DFT results

compound & space group & case & method & result \\
\hline
CdHgZn$_2$Te$_4$ & P3m1 & SL with (m, n) = (1, 1) & MACE-MPA-0 (machine-learned potential) & elastic constant C$_{44}$ 13.37 GPa \\
In4AsPSb2 & Pm & 1 + 1 superlattice & SevenNet-0 (machine-learned potential) & volume per atom 32.2 Å3/atom \\